First-principles data

At the r2SCAN meta-GGA level, a Zn atom (bonded to 4 O; 2.50 Å from the defect) at interstitial H (charge -1; as a hydroxyl; nearest metals Ga at 2.4 Å, Zn at 2.5 Å, Zn at 2.5 Å, Zn at 2.7 Å and Ga at 2.7 Å) in amorphous InGaZnO_x (In/Ga/Zn molar ratio 1/3/2) (remark: not checked against measurements; a learned potential made the glass; metals trap two of the electrons, and in HSE06 such forms are almost never as stable as charge +1; includes a lasting rearrangement of the glass; without the cell's charged background, about 0.2 eV higher per unit of positive charge; with the core hole its sign may differ) shows an initial-state Zn 1s core-level binding energy shift relative to the Zn average in the defect-free film of -0.08 eV and a ΔE_B(Zn 1s, initial state) with respect to the same site in the defect-free cell of -0.17 eV.
At the CCSD(T)//ωB97X-D3(BJ) level, dissociative ionization of gaseous RhH₃ into RhH₂ + H⁺ + 2 e⁻ by electron impact (remark: not checked against measurements) shows a reaction threshold energy from thermochemistry at 0 K of 16.55 eV.
According to rev-vdW-DF2//r2SCAN+rVV10, the etch step (*Si)3SiF + HF(g) → (*Si)2SiF2 + *SiH (HF breaking the Si-Si back bond) on Si(111):F with one F per top Si (1.15 nm² cell) (remark: r2SCAN+rVV10 missed its lab check on barriers) has an activation energy from the adsorbed state of 1.56 eV, an energy of the transition state relative to the isolated reactants of 1.47 eV, a transition-state energy relative to the final state, E_TS − E_FS of 1.87 eV and an effective activation energy E_a,eff (largest uphill climb from any state to a later one) of 1.56 eV.
At the rev-vdW-DF2 level, SiI2 adsorbed on Si-terminated NbSi2(10-12) (remark: the surface itself rearranges; some starts fell apart, so it may be short-lived) shows an adsorption-induced change in zero-point energy of 0.02 eV, a q_Bader(ads) of -0.41 e, a work function change upon adsorption at one adsorbate per 1.53 nm² of 0.03 eV and a highest harmonic wavenumber of the adsorbate of 312 cm^-1.
According to r2SCAN meta-GGA, an extra Li atom in amorphous Al3O3N (charge +1, mean over cells) (remark: a learned potential made the glass) has an atoms-in-molecules charge of Li in the pre-migration state of 0.90 e, a M_tot at the migration IS of 0 μB, a d_NN(Li) in the initial state of migration of 1.90 Å and an E_strain(IS) of the amorphous host, migration of 0.70 eV.
At the DD-r2SCAN level, a Zn–Li defect pair (Zn(Ga)–Li(Zn)) in InGaZnO₄ (P2/m) (with its cations ordered, in its lowest form at each charge) (remark: the supercell may bias an open shell's anisotropy; not checked against measurements) shows a lowest principal value of the defect elastic dipole, q = +1, Fermi energy at the valence-band maximum (expansion positive) of 4.9 eV, a median eigenvalue of P_ij for q = +1 and E_F = E_v (positive = lattice expansion) of 5.3 eV and a most positive principal value of the elastic dipole tensor for charge state +1, Fermi level pinned at the VBM (positive for an expansive defect) of 10.7 eV.
According to r2SCAN meta-GGA, an In atom (bonded to 5 O; 3.62 Å from the defect) at an O vacancy holding one H (charge +1; as H on metal; the missing O was bonded to 1 In and 2 Ga; nearest metals Ga at 1.8 Å, In at 2.3 Å, Ga at 2.7 Å, In at 3.6 Å and In at 3.6 Å) in amorphous InGaZnO_x (In/Ga/Zn molar ratio 4/1/1) (remark: such values missed their lab check, which had only other elements; a learned potential made the glass; the sign means little, as η is near 1) has a QCC C_Q for In-115 of 333 MHz and an asymmetry parameter η of the electric field gradient tensor of 0.96.
At the B2GP-PLYP-D3(BJ)//ωB97X-D3(BJ) level, gaseous VI2 (name: vanadium diiodide) (remark: not checked against measurements) shows a first vertical ionization energy of 8.77 eV.
At the transition-state theory on PBE0-D3(BJ) level, the gas-phase reaction Zn(NEt2)2 + NH3 → Zn(NH2)(NEt2) + HNEt2 (remark: not checked against measurements; the saddle lies below the separated products; the barrier from the reactants' complex may be much higher) shows a log10 of the rate per molecule in s⁻¹ at a co-reactant partial pressure of 100 Pa and 200 °C of 1.8, a log10 of the rate per molecule in s⁻¹ at a co-reactant partial pressure of 100 Pa and 300 °C of 1.9 and a log10 of the rate per molecule in s⁻¹ at a co-reactant partial pressure of 100 Pa and 400 °C of 2.0.
According to r2SCAN+rVV10, monoclinic (P21/c) ZrO2 with Co on 9.38% of the cation sites and compensating vacancies on 4.69% of the O sites (stress-free, one quasi-random Zr29Co3O61 cell) (remark: not checked against measurements) has a ΔE vs. Pca2_1 of -35.7 meV per formula unit.
According to HSE06 (partly with r2SCAN force constants) + T-matrix and Boltzmann transport, the Al interstitial in cubic diamond (C) (charge +2, 1 unpaired electron, no free-carrier scattering, 1e20 defects/cm³) (remark: the same calculation in r2SCAN missed its lab check on dopants that give free carriers; leaves out scattering by the defect's spin or reorientation; from a small supercell, whose images affect the defect strongly) has a κ_lat(200 K) of 1370 W m-1 K-1, a κ_lat(400 K) of 489 W m-1 K-1 and a κ_lat(600 K) of 391 W m-1 K-1.
At the DD-PBE0 on HSE06 geometries level, Cr substituting for Si in β-Si₃N₄ (charge 0, spin 1, about Cs symmetry, nucleus: Cr with 4 N at 1.79 to 1.84 Å, part of the defect and with the most spin) (remark: not checked against measurements) shows a chromium-53 nuclear quadrupole coupling constant (NQCC) of 6.98 MHz.
According to r2SCAN meta-GGA, interstitial B (Bᵢ) diffusion in ferroelectric orthorhombic HfO₂ (path: the lowest for long-range travel along one line, charge +3) (remark: a rival form or path lies close; not checked against measurements) has a lowest principal component of the activation elastic dipole tensor, transition state minus the orientation average of the ground state (positive if the crystal expands) of -9.6 eV, a middle principal value of the elastic dipole difference between the transition state and the orientational average of the ground state, positive for expansion of 0.3 eV and a max. principal value of the migration dipole tensor, transition state minus orientational average of the ground state (> 0 for expansion) of 5.3 eV.
According to vdW-DF2, SiMe3F adsorbed on bare TiN(100) (coverage 0.86 per nm², intact) has a shortest bond from adsorbate F to surface Ti of 2.37 Å.
According to RPBE//rev-vdW-DF2, the Ni₂Si (101) surface (Pnma) (outer planes as cut: Si/Ni/Ni/Ni at depths of 0.0/0.2/0.3/0.7 Å, axes: 5.0 × 3.7 × 7.0 Å) (remark: not checked against measurements) has a γ_surf (at mid-range chemical potentials) of 1.67 J/m².
According to r2SCAN with HSE06 band edges, Mg substituting for Ga in CuAu-ordered Ga₀.₅Al₀.₅As (an ordered alloy, with the pure elements as reservoirs) (remark: not checked against measurements) has a ΔH_f (E_F = E_VBM + E_g/2) of -0.13 eV and a lowest-formation-energy charge state at midgap of -1 e.